Calculated properties

Compound & Space group & System & Theory & WF [eV] \\
\hline
Rh$_{4}$In$_{3}$Ga(1 1 1) & P4/mmm & - & r2SCAN & 4.5 \\
LiSr$_{2}$Ga$_{7}$(0 0 1) & C222 & - & r2SCAN & 3.4 \\
Li2BaMg2Ge2 & R-3m & (01-15) surface & r2SCAN+rVV10 & 3.0 \\
Nb2Ir & P42/mnm & (310) surface & r2SCAN+rVV10 & 4.4 \\
Ru$_{2}$TaGe(1 1 2) & I4/mmm & - & r2SCAN+rVV10 & 4.5 \\
Ta2NbB2 & P4/mbm & (111) surface & r2SCAN & 4.5 \\
hexagonal ReB$_{2}$(10-10) & P6$_{3}$/mmc & - & r2SCAN & 4.7 \\
Heusler Co$_{2}$MnSi(3 3 1) & Fm-3m & - & r2SCAN & 4.3 \\
Zr$_{3}$N(30-31) & P6$_{3}$22 & - & r2SCAN & 3.0 \\
Zr3ZnGa3 & C2/m & (001) surface & r2SCAN & 4.7 \\
CaAl$_{4}$(1 0 3) & I4/mmm & - & r2SCAN+rVV10 & 4.2 \\
C15 YIr$_{2}$(1 1 1) & Fd-3m & - & r2SCAN+rVV10 & 3.1 \\
MgNi$_{2}$Sb(1 1 0) & Fm-3m & no spin & r2SCAN+rVV10 & 4.2 \\
NaCu$_{2}$S$_{2}$(0001) & P-3m1 & - & r2SCAN & 5.4 \\
NbMoN$_{2}$(0 0 1) & Pmmn & - & r2SCAN & 3.8 \\
Ti$_{6}$N(10-10) & P-31m & - & r2SCAN & 3.3 \\